First-principles data

bulk solid AlF3 in R-3c, etch reaction AlF3(s) + THF(g) → AlF3(THF)(g) by ωB97M-V//r²SCAN+rVV10 (remark: only r2SCAN+rVV10 has a lab check's verdict) => ΔE_rxn per atom removed (overall reaction) 1.51 eV
bulk solid NiCl2 in R-3m, etch reaction NiCl2(s) + PMe3(g) → NiCl2(PMe3)(g) by HSE06-D3(BJ)//r²SCAN+rVV10 (remark: only r2SCAN+rVV10 has a lab check's verdict; a structure isn't fully relaxed; another spin state is close in energy) => ΔE_rxn per atom removed (overall reaction) 1.15 eV
bulk solid ZnO in P63mc, etch reaction ZnO(s) + 2 HCl(g) + NH3(g) → ZnCl2(NH3)(g) + H2O(g) by r²SCAN+rVV10 => ΔE_rxn per atom removed (overall reaction) -0.86 eV
chlorinated monoclinic HfO2(-111), with 9.2 Cl per nm², reaction Hf* + 4 Cl* + 2 CH3OH(g) → Hf vacancy + HfCl2(OCH3)2(g) + 2 HCl(g) at a top Hf atom (originally bonded to 4 O and 3 Cl), 1.31 nm² cell by RPBE//r²SCAN+rVV10 (remark: r2SCAN+rVV10 missed its lab check on which materials etch; includes the strain of a crowded layer; may include a rearrangement of the surface) => ΔE_rxn per atom removed (overall reaction) -2.14 eV
fluorinated α-Al2O3(0001), θ(F) = 15.3 nm⁻², reaction Al* + 3 F* + iPrOH(g) → Al vacancy + AlF2(OiPr)(g) + HF(g) at a top Al atom (originally bonded to 3 O and 3 F), A = 1.37 nm² per surface cell by HSE06-D3(BJ)//r²SCAN+rVV10 (remark: r2SCAN+rVV10 missed its lab check on which materials etch) => ΔE_rxn per atom removed (overall reaction) 5.04 eV
(-111)-oriented β-ZrF4 surface, reaction Zr* + 4 F* + CO(g) → Zr vacancy + ZrF4(CO)(g) at a top Zr atom (originally bonded to 6 F), A = 1.80 nm² per surface cell by ωB97M-V//r²SCAN+rVV10 (remark: not checked against measurements) => ΔE_rxn per atom removed (overall reaction) 2.44 eV
Y2O3 (bixbyite), (111) surface, no adsorbates, reaction Y* + 3 H(Me2amd)(g) → Y vacancy holding 3 H + Y(Me2amd)3(g) (Me2amd = N,N'-dimethylacetamidinate) at a top Y atom (originally bonded to 5 O), A = 1.94 nm² per surface cell by rev-vdW-DF2//r²SCAN+rVV10 (remark: r2SCAN+rVV10 missed its lab check on which materials etch) => ΔE_rxn per atom removed (overall reaction) 0.79 eV
amorphous HfF4, reaction Hf* + 4 F* + C2H6(g) → Hf vacancy + HfF3(C2H5)(g) + HF(g) at a top Hf atom (originally bonded to 6 F), A = 1.39 nm² per surface cell by HSE06-D3(BJ)//r²SCAN+rVV10 (remark: r2SCAN+rVV10 missed its lab check on which materials etch; one site of one small amorphous model) => ΔE_rxn per atom removed (overall reaction) 4.96 eV
(0001) LaF3, reaction La* + 3 F* + 2 NMe3(g) → La vacancy + LaF3(NMe3)2(g) at a top La atom (originally bonded to 9 F), A = 1.33 nm² per surface cell by RPBE//r²SCAN+rVV10 (remark: not checked against measurements) => ΔE_rxn per atom removed (overall reaction) 1.85 eV
bulk solid HfF4 in C2/c, etch reaction HfF4(s) + 4 HNMe2(g) → Hf(NMe2)4(g) + 4 HF(g) by rev-vdW-DF2//r²SCAN+rVV10 (remark: only r2SCAN+rVV10 has a lab check's verdict) => ΔE_rxn per atom removed (overall reaction) 6.54 eV
amorphous AlOF, reaction Al* + 3 F* + H2(g) → Al vacancy + AlHF2(g) + HF(g) at a top Al atom (originally bonded to 4 F and 2 O), for a reconstructed variant of the surface, lateral cell area 1.39 nm² by RPBE//r²SCAN+rVV10 (remark: r2SCAN+rVV10 missed its lab check on which materials etch; one site of one small amorphous model) => ΔE_rxn per atom removed (overall reaction) 4.47 eV
bulk solid ZnF2 in P42/mnm, etch reaction ZnF2(s) + H2(g) → ZnHF(g) + HF(g) by HSE06-D3(BJ)//r²SCAN+rVV10 (remark: only r2SCAN+rVV10 has a lab check's verdict) => ΔE_rxn per atom removed (overall reaction) 2.73 eV